Computed values

ScAlO3 (scandium aluminate) (space group R3c, no. 161) (+3% biaxial strain in the (0001) plane) was studied in GGA-PBEsol, where its ε_⊥ (normal to the (0001) plane) equals -2.225 %.
Within GGA-PBE, high quartz (silica) (-1.2% biaxial strain in the (0001) plane) is found to have an ε_⊥ (normal to the (0001) plane) of 1.408 %.
Within GGA-PBEsol, NiCrSb (space group P-62m, no. 189) (-0.5% biaxial strain in the (0001) plane) is found to have an ε_⊥ (normal to the (0001) plane) of 0.610 %.
RuScGe (space group P-62m, no. 189) (-3.6% biaxial strain in the (0001) plane) was studied in r²SCAN, where its ε_⊥ (normal to the (0001) plane) equals 4.743 %.
LiIO3 (lithium iodate) (space group P63, no. 173) (-1% biaxial strain in the (0001) plane) was studied in GGA-PBE, where its ε_⊥ (normal to the (0001) plane) equals 0.166 %.
Within DFT-LDA, TaLi2SbO6 (space group R3, no. 146) (+1% biaxial strain in the (0001) plane) is found to have an ε_⊥ (normal to the (0001) plane) of -0.684 %.
β-tellurium trioxide (-3% biaxial strain in the (0001) plane) was studied in GGA-PBEsol, where its ε_⊥ (normal to the (0001) plane) equals 1.953 %.
VWS4 (space group P-6m2, no. 187) (-2% biaxial strain in the (0001) plane) was studied in PBE+D3(BJ), where its ε_⊥ (normal to the (0001) plane) equals 0.587 %.
ZnHgSSe (space group R3m, no. 160) (+1% biaxial strain in the (0001) plane) was studied in GGA-PBEsol, where its ε_⊥ (normal to the (0001) plane) equals -0.778 %.
BaMg2P2 (space group P-3m1) (+0.75% biaxial strain in the (0001) plane) was studied in GGA-PBEsol, where its ε_⊥ (normal to the (0001) plane) equals -0.434 %.
Within GGA-PBEsol, Ni3PtRu3Ge4 (space group P3m1, no. 156) (-1.5% biaxial strain in the (0001) plane) is found to have an ε_⊥ (normal to the (0001) plane) of 1.813 %.
ordered HgS0.5Se0.5 (space group P3m1, no. 156) (-1.2% biaxial strain in the (0001) plane) was studied in GGA-PBEsol, where its ε_⊥ (normal to the (0001) plane) equals 1.124 %.
ordered W0.5Mo0.5Al5 (space group P312, no. 149) (+1% biaxial strain in the (0001) plane) was studied in GGA-PBE, where its ε_⊥ (normal to the (0001) plane) equals -0.423 %.
ordered Ga0.875Al0.125P (space group P3m1, no. 156) (-2% biaxial strain in the (0001) plane) was studied in GGA-PBEsol, where its ε_⊥ (normal to the (0001) plane) equals 0.833 %.
Within GGA-PBEsol, HfN (hafnium nitride) (space group P63/mmc, no. 194) (-3% biaxial strain in the (0001) plane) is found to have an ε_⊥ (normal to the (0001) plane) of 1.664 %.
Al2O3 (alumina) (space group R3m, no. 160) (+1.5% biaxial strain in the (0001) plane) was studied in r²SCAN, where its ε_⊥ (normal to the (0001) plane) equals -0.749 %.
Within PBE+D3(BJ), MoWS2Se2 (space group P-6m2, no. 187) (-3% biaxial strain in the (0001) plane) is found to have an ε_⊥ (normal to the (0001) plane) of 1.112 %.
2H-tin disulfide (-1.6% biaxial strain in the (0001) plane) was studied in PBE+D3(BJ), where its ε_⊥ (normal to the (0001) plane) equals 1.343 %.
Within rev-vdW-DF2, InTlGeCl3I3 (space group R3m, no. 160) (-1% biaxial strain in the (0001) plane) is found to have an ε_⊥ (normal to the (0001) plane) of 0.545 %.
Within PBE+D3(BJ), Ti2ZrHfS8 (space group P3m1, no. 156) (+4.5% biaxial strain in the (0001) plane) is found to have an ε_⊥ (normal to the (0001) plane) of -1.991 %.
AlInCo4Fe2 (space group R-3m, no. 166) (+1.2% biaxial strain in the (0001) plane) was studied in GGA-PBEsol, where its ε_⊥ (normal to the (0001) plane) equals -0.815 %.
Within PBE+D3(BJ), In4TeSeS2 (space group P3m1) (+0.5% biaxial strain in the (0001) plane) is found to have an ε_⊥ (normal to the (0001) plane) of -0.366 %.
Within GGA-PBE, alpha-gallium arsenate (space group P3121, no. 152) (-1% biaxial strain in the (0001) plane) is found to have an ε_⊥ (normal to the (0001) plane) of 0.522 %.
ordered Sc0.6In0.4N (space group R-3m, no. 166) (+1.5% biaxial strain in the (0001) plane) was studied in GGA-PBE, where its ε_⊥ (normal to the (0001) plane) equals -0.743 %.